P-for-Si substitution at the Σ5 (210)[001] STGB of fluorite NiSi₂, substituted for Si where the boundary is most open, one solute atom per 1.30 nm² of grain boundary by DFT (r2SCAN) (remark: not checked against measurements) -> segregation energy from a substitutional site in bulk NiSi2 (negative if bound) -0.85 eV